r2SCAN run on rhombohedral Na₂TaBiO₆ (R3), Hg atom occupying a Na lattice site (Hg(Na)) (site 2 of 2), 1 in 8 finished: energy of substitution = 3.29 eV
PET-OMAD-S (machine-learned potential) run on tetragonal ScAg₅ (P4/mmm), Zn atom occupying an Ag lattice site (Zn(Ag)) (next to 9 Ag and 1 Sc), 1 in 20 finished: energy of substitution = -0.11 eV
HSE06 run on tetragonal YSc₂N₃ (P4/nmm) finished: formation enthalpy = -1.99 eV per atom
PBEsol+DMFT run on tetragonal IrPdNi₂Si₂ (P4mm), neutral Pd antisite on the Ir site (Pd(Ir)), 24-atom cell finished: maximum PM-phase persistent d-shell moment = 0.045 μ_B, maximum short-time (τ = 0) d-shell moment = 0.953 μ_B
r2SCAN+D3(BJ) run on monoclinic NaLiZnO₂ (C2/m), (100) face, 5.3 Å film finished: ionization energy = 3.92 eV
OFR2 run on trigonal Pt₅S₂Se₃Te₅ (P3m1), Bi atom occupying a Te lattice site (Bi(Te)) (site 4 of 5), 1 in 15 finished: mean density of states in a window of roughly ±0.4 eV centred on EF = 0.318 states/eV per atom
PBEsol run on hexagonal HfRhAs (P6̄2m), (101̄0) face, 5.7 Å film finished: mean density of states in a window of roughly ±0.2 eV centred on EF = 0.763 states/eV per atom
r2SCAN run on rhombohedral ZnBi₂MnO₆ (R3), neutral O vacancy (V(O)) (3-fold site), 30-atom cell finished: total spin magnetic moment of the cell = 9 μ_B, largest single-site spin moment (m_max) = 3.142 μ_B
vdW-DF3-opt2 run on Ta3W3B4 (Cm), N substituting for B (site 1 of 3), 1 in 12 (remark: doubtful: it includes the strain energy of another functional's geometry) finished: energy of substitution = 1.69 eV
HSE06+D3 run on trigonal HfSn₂Se₆ (P3̄1m), ultrathin sheet, 2 layers finished: calculated lowest direct bandgap = 1.309 eV
r2SCAN+rVV10 run on hexagonal Sc₃CoIn (P6₃/mmc), (101̄0) face, 17.7 Å film (remark: doubtful: it includes the strain energy of another functional's geometry) finished: surface energy = 1.15 J/m^2
r2SCAN run on tetragonal TaNi₃Al₂ (P4/mmm) finished: average volume per atom = 12.5 Å³ per atom
HSE06 run on W2O3 (R-3c) (remark: doubtful: it includes the strain energy of another functional's geometry) finished: formation enthalpy = -1.49 eV per atom
r2SCAN run on FeCoPt6Cu8 (P-1) finished: formation enthalpy = -0.12 eV per atom
SCAN0 run on trigonal Cd₂ZnSeTe₂ (P3m1), Sb atom occupying a Se lattice site (Sb(Se)) (next to 3 Cd and 1 Zn), 1 in 6 finished: calculated largest spacing between adjacent energy levels near the Fermi level = 1.521 eV, calculated HOMO-LUMO energy gap ΔEHL = 0.000 eV
r2SCAN run on tetragonal Rb₂ZrBr₅Cl (I4mm) (remark: doubtful) finished: directionally averaged hole effective mass (harmonic mean) = 1.168 m₀